DFT results

* hexagonal GdTh₂Sb₃ in P6₃/mmc: r2SCAN+rVV10 (remark: the magnetic order is undecided) net magnetization 0.0 Bohr magnetons per atom
* CsCl-type nickel beryllide, no spin: r2SCAN volume per atom 9 Å^3/atom
* Ni2TiAl in Fm-3m: r2SCAN volume per atom 12 Å^3/atom
* cubic Sc₄Os₇Ge₆ in Im3̄m: PBE net magnetization 0.0 Bohr magnetons per atom
* BaPtSi in P-6m2: PBE enthalpy of formation -0.8 eV atom⁻¹
* triclinic O₂H₄SeBr₂ in P1: r2SCAN+D4 volume per atom 18 Å^3/atom
* orthorhombic N₃S₄Cl in Cmcm: r2SCAN net magnetization 0.0 Bohr magnetons per atom
* hexagonal RbTlS in P6₃/mmc: r2SCAN+rVV10 ρ 6.09 g/cm^3, energy relative to competing phases 124 meV per atom, atomisation energy per atom 2.85 eV atom⁻¹
* rhombohedral iron(II) oxide (FeO) in R3̄m: HSE06 electronic band gap at the HSE06 level 0.00 eV
* orthorhombic Ba₂B₆O₁₁ in Fdd2, start: r²SCAN: G0W0 from r2SCAN G0W0-corrected r2SCAN minimum direct band gap 8.67 eV, lowest direct bandgap relative to the fundamental bandgap (one-shot GW from r2SCAN) 0.00 eV
* orthorhombic ZrVW in Amm2: PBE net magnetization 0.0 Bohr magnetons per atom
* tetragonal RbAl₂I₇ in I4₁: PBE volume per atom 92 Å^3/atom
* millerite (NiS) in R3m: PBE enthalpy of formation -0.4 eV atom⁻¹; vs measured: formation enthalpy -82 kJ/mol (millerite, 298.15 K)
* cubic CaAuSb in F4̄3m: r2SCAN enthalpy of formation -0.9 eV atom⁻¹
* tetragonal FeCoPd₂ in I4/mmm: r2SCAN volume per atom 13 Å^3/atom
* tetragonal NaAlSe₂ in I4/mcm: r2SCANh enthalpy of formation -1.2 eV atom⁻¹
* rhombohedral KRhSe₂ in R3̄m: r2SCAN+rVV10 net magnetization 0.0 Bohr magnetons per atom
* monoclinic Cs₃CuCoO₅ in C2/m: PBEsol maximum magnetic moment on an individual atom 1.72 Bohr magnetons, magnetic polarization J 0.00 T, ferromagnetic stabilization energy relative to the lowest competing magnetic order -3 meV per magnetic atom
* tetragonal ScFe₄Be₈ in I4/mmm: r2SCAN maximum magnetic moment on an individual atom 1.98 Bohr magnetons, magnetic polarization J 0.00 T, spin polarization ratio at the Fermi energy (absolute value) 0.0 %, ferromagnetic stabilization energy relative to the lowest competing magnetic order -35 meV per magnetic atom
* orthorhombic CsAgNpS₃ in Cmcm: r2SCAN enthalpy of formation -1.5 eV atom⁻¹
* cubic Li₂RhPb in F4̄3m: PBEsol direction-averaged CLTE (PBEsol, full QHA, T = 300 K) 17.0 ×10⁻⁶ K⁻¹, magnitude ratio of negative to positive mode contributions to the CTE at 300 K (PBEsol) 0.0 %
* parkerite-type Rh₃Bi₂Se₂: r2SCAN enthalpy of formation -0.4 eV atom⁻¹
* tetragonal K₂Cd(N₃)₄ in I4̄2m: DD-r2SCANH with spin-orbit coupling computed bandgap 8.0 eV
* trigonal RbMn₂AlO₆ in P3̄1c: r2SCAN+rVV10 (remark: the magnetic order is undecided) net magnetization 0.6 Bohr magnetons per atom
* cubic LiCaSb in F4̄3m: r2SCAN computed bandgap 1.0 eV
* monoclinic Ag₂SnTe₃ in C2/m: r2SCAN+rVV10 computed bandgap 0.0 eV; vs measured: Ag2SnTe3 (phase not stated): band gap 0.08 eV (thermal gap, transport)
* trigonal Yb₂O₂(CN₂) in P3̄m1: r2SCAN enthalpy of formation -2.1 eV atom⁻¹
* rhombohedral ordered NiBr₀.₅Cl₁.₅ in R3̄m: r2SCAN+U volume per atom 21 Å^3/atom
* orthorhombic NaBiCu₂O₄ in Fmm2, double counting: following, kelvin: 600: PBEsol+DMFT at 600 K, paramagnetic PM-state E_gap (DMFT) 0.4 eV, maximum persistent local moment μ_loc (one Cartesian component, paramagnetic DMFT) 0.7 Bohr magnetons, maximum instantaneous local moment along a single axis (DMFT) 0.90 Bohr magnetons
* CaSiS3 in P212121: HSE06 computed bandgap 3.8 eV
* Na5Pu3O12 in R-3: r2SCAN enthalpy of formation -2.4 eV atom⁻¹
* monoclinic CsB₂F₇ in C2: PBE enthalpy of formation -2.9 eV atom⁻¹